Calculated properties

Crystal; Case; Method; Mean Bader charge of Si [e]; Mean Bader charge of Zr [e]; Mean Bader charge of Ce [e]; Mean Bader charge of O [e]
monoclinic P21/c ZrO₂ co-doped with Si (3.12%) and Ce (3.12%) on the cation sublattice; stress-free, one quasi-random Zr30SiCeO64 cell; r²SCAN+rVV10; 3.29; 2.68; 2.41; -1.35